First-principles data

amorphous SiO2 surface with Si-CH3 species at an areal density of 4.1 nm⁻², C atom (in a molecule with no bond to the surface; bonded to H and 2 C; one of 5 alike) of intact adsorbed benzaldehyde, surface coverage 0.69 nm⁻² by HSE06 ΔSCF on r2SCAN+rVV10 geometries (remark: its lab check passed, but had no case like this; one small patch, and a learned potential made the glass; at best metastable, as a reacted form is lower) -> binding energy Eb of the carbon 1s level with respect to the vacuum level of the surface without adsorbates (calibrated to one measured line) 289.70 eV
Ru(0001), with a quarter layer of O in hcp hollows (2×2), C atom (bonded to H, 2 C and Ru; one of 4 alike) of intact adsorbed tricarbonyl(1,3-cyclohexadiene)ruthenium, coverage 0.99 per nm² by PBEsol ΔSCF on r2SCAN+rVV10 geometries (remark: its lab check passed, but had no case like this) -> C 1s XPS peak position on a Fermi-referenced binding-energy scale calibrated with one measured line 284.10 eV
gaseous pivalic acid (tBuCOOH), C atom (bonded to 3 H and C; one of 3 alike), isolated molecule by PBEsol ΔSCF on r2SCAN+rVV10 geometries -> C 1s XPS binding energy on the vacuum scale with single-line experimental calibration 290.70 eV, XPS chemical shift of C 1s vs. C bonded to 4 H in CH4(g) -0.14 eV
Mo(110), with half a layer of O in threefold hollows (2×1), C atom (bonded to 3 H and C) of intact adsorbed BuNH2, coverage 0.89 per nm² by PBEsol ΔSCF on r2SCAN+rVV10 geometries (remark: its lab check passed, but had no case like this; the hole is probably overscreened in this small cell) -> C 1s XPS peak position on a Fermi-referenced binding-energy scale calibrated with one measured line 284.68 eV
bare (111)-oriented rhodium surface, C atom (in C6H18N3Si; bonded to 3 H and N; C-N 1.45 Å) of reacted SiH(NMe2)3 (split into C6H18N3Si (on Rh) and H (on Rh)), surface coverage 1.01 nm⁻² by r2SCAN ΔSCF on r2SCAN+rVV10 geometries (remark: its lab check passed, but had no case like this; other products may be lower; the hole is probably overscreened in this small cell) -> C 1s XPS peak position on a Fermi-referenced binding-energy scale calibrated with one measured line 285.46 eV
Ir(111), with a quarter layer of O in fcc hollows (2×2), C atom (in C6H15O3Si; bonded to 3 H and C; 5.3 Å above the adsorbate-free surface's top heavy atom; one of 2 alike) of reacted Si(OEt)4 (split into C6H15O3Si (on Ir and O) and C2H5O (on Ir)), coverage 0.98 per nm² by RPBE ΔSCF on r2SCAN+rVV10 geometries (remark: its lab check passed, but had no case like this; other products may be lower; the hole is probably overscreened in this small cell; a charge-transfer final state, so the main line may lie higher) -> C 1s XPS peak position on a Fermi-referenced binding-energy scale calibrated with one measured line 285.30 eV
bare (110)-oriented tungsten surface, C atom (bonded to H and 2 C, and to 2 W of the surface; C-C 1.44 to 1.45 Å, C-surface W 2.56 to 2.57 Å) of intact adsorbed PhSH, surface coverage 0.88 nm⁻² by PBEsol ΔSCF on r2SCAN+rVV10 geometries (remark: its lab check passed, but had no case like this; at best metastable, as a reacted form is lower) -> C 1s XPS peak position on a Fermi-referenced binding-energy scale calibrated with one measured line 284.54 eV
hydroxyl-covered (0001) face of alpha-Al2O3 bearing 15.3 bridged OH groups per square nanometre, C atom (in C10H14IrO4; bonded to 3 H and C; one of 4 alike) of the adsorbed product of the step O-H* + Ir(acac)3 → O-Ir(acac)2* + Hacac, surface coverage 0.73 nm⁻² by PBEsol ΔSCF on r2SCAN+rVV10 geometries (remark: its lab check passed, but had no case like this; the product may have lower forms) -> binding energy Eb of the carbon 1s level with respect to the vacuum level of the surface without adsorbates (calibrated to one measured line) 289.25 eV
gaseous (tert-butylimido)tris(diethylamido)niobium (Nb(NtBu)(NEt2)3), C atom (bonded to 3 H and C; the higher in binding energy of 2 such; one of 6 alike), free molecule by RPBE ΔSCF on r2SCAN+rVV10 geometries (remark: its lab check passed, but lacked some of these elements) -> C 1s XPS binding energy on the vacuum scale with single-line experimental calibration 289.89 eV, XPS chemical shift of C 1s vs. C bonded to 4 H in CH4(g) -0.95 eV
hydroxylated m-HfO2(-111) slab with 2.3 singly coordinated and 2.3 bridge-bonded OH groups per nm² of surface, C atom (bonded to 2 H and 2 C; one of 2 alike) of intact adsorbed BuSH, surface coverage 0.76 nm⁻² by PBEsol ΔSCF on r2SCAN+rVV10 geometries (remark: its lab check passed, but had no case like this) -> binding energy Eb of the carbon 1s level with respect to the vacuum level of the surface without adsorbates (calibrated to one measured line) 289.88 eV
(111) face of TiN with a full O adlayer, one-third H-capped, occupying the positions of the missing next N layer, C atom (in C4HF5, which has no bond to the surface; bonded to 2 C and F) of reacted hexafluorobutadiene (split into C4HF5 (with H from the slab, with no bond to the surface) and HF (with H from the slab, with no bond to the surface)), surface coverage 1.08 nm⁻² by RPBE ΔSCF on r2SCAN+rVV10 geometries (remark: its lab check passed, but had no case like this; an idealized termination; other products may be lower; a charge-transfer final state, so the main line may lie higher) -> C 1s XPS peak position on a Fermi-referenced binding-energy scale calibrated with one measured line 287.16 eV
bare MgO(100), C atom (bonded to 3 H and C) of intact adsorbed acetic acid, coverage 0.71 per nm² by r2SCAN ΔSCF on r2SCAN+rVV10 geometries (remark: at best metastable, as a reacted form is lower) -> binding energy Eb of the carbon 1s level with respect to the vacuum level of the surface without adsorbates (calibrated to one measured line) 290.92 eV
bare RuAl(110) surface, C atom (bonded to 2 H and 2 C; C-C 1.48 to 1.52 Å) of intact adsorbed Ru(EtCp)2, surface coverage 1.00 nm⁻² by RPBE ΔSCF on r2SCAN+rVV10 geometries (remark: its lab check passed, but had no case like this; partly dissociated, with a bond stretched by over 18%; at best metastable, as a reacted form is lower) -> C 1s XPS peak position on a Fermi-referenced binding-energy scale calibrated with one measured line 285.11 eV